At the r2SCAN+rVV10 level, fluorite cadmium difluoride in Fm-3m shows a formation energy of -2.53 eV per atom. Measurements on it find a formation enthalpy of -700.4 kJ/mol (C1 (fluorite), 298.15 K).
According to r2SCAN+U, hexagonal sodium chromium oxide in P63/mmc has a net magnetic moment of 0.00 μB per atom.
According to Boltzmann equation in r2SCAN, with Mg's mass set to 65.4, monoclinic ordered Mg0.25Zn0.75O in Cm (temperature: 300, grain: 20, mass of: Mg, mass: 65.4) has a mean lattice thermal conductivity in grains of 20 nm at 300 K by the Boltzmann equation in r2SCAN, with one element's mass changed of 9.30 W/(m K).
According to Boltzmann equation in the hybrid HSE06, tetragonal BaTiN2 in P4/nmm has a share of the lattice thermal conductivity that is tunnelling between modes at 300 K by the Boltzmann equation in HSE06 of 1.93 %, a ratio of the best direction's lattice thermal conductivity to the worst's at 300 K by the Boltzmann equation in HSE06 of 1.58, a lattice thermal conductivity in its worst direction at 300 K by the Boltzmann equation in HSE06 of 6.73 W/(m K), a mean width of the phonons, as a share of their frequency, at 300 K by the Boltzmann equation in HSE06 of 1.67 % and a mean lattice thermal conductivity in HSE06 at 300 K of 9.34 W/(m K).
At the r2SCAN level, the tetragonal Ag2CdSnTe4(001) surface in I-42m shows an ionization potential of 5.19 eV.
At the r2SCAN, with a whole hole level, TiSBr in Pmmn shows a cross-section at the first peak of the S K edge with a whole hole of 0.128 Mb, a first peak of the S K edge with a whole hole of 2472.03 eV, a first inflection of the S K edge with a whole hole of 2470.0 eV and a tallest peak of the S K edge with a whole hole of 2478.5 eV.
At the HSE06 level, zinc orthosilicate phase III shows an electronic permittivity of 2.83, a lowest optical vibration at Γ of 70 cm⁻¹ and a highest vibration at Γ, with the longitudinal shift of 1038 cm⁻¹.
At the PBEsol level, La2ON in R-3m (wavelength: 633, thickness: 10) shows a redness a* of 34, a yellowness b* of -21, a chroma C* of 40, a share of sunlight that a flat surface absorbs of 41 %, a transmittance of daylight through a film 10 nm thick of 92 % and a width of the hyperbolic range of photon energy of 0.00 eV.